Calculated properties

## orthorhombic BaCu<sub>2</sub>Te<sub>2</sub> (010) surface (Pnma), film 8.8 angstroms in thickness
DFT-LDA results
remark: doubtful: it includes the strain energy of another functional's geometry
surface energy: 0.7 J/m²